Computed values

According to DFT-HSE06, Hf on Si's site near the interface of monoclinic HfO2(001) on amorphous SiO2 (a-SiO2 side, 1.6 Å from interface 2, site with 4 O nearest neighbors) (remark: one site in one model; includes a wider rearrangement of the stack; this method missed its lab check; includes rebonding) has a vertical level above valence band of monoclinic HfO2 (charge -1 to 0) of 4.19 eV, a relaxation energy after the vertical transition (charge -1 to 0) of 1.47 eV and a mass-weighted displacement ΔQ between the charge states (0/-1) of 13.9 amu^½ Å.